Computed values

CrMn₂Ga (space group P4/mmm), (110) slab, slab thickness = 4.0 Å by HSE => total magnetic moment per atom 3.36 μB per atom
K2Au4AsPSe8 (space group P222) by PBE0 => calculated VBM–CBM gap 2.01 eV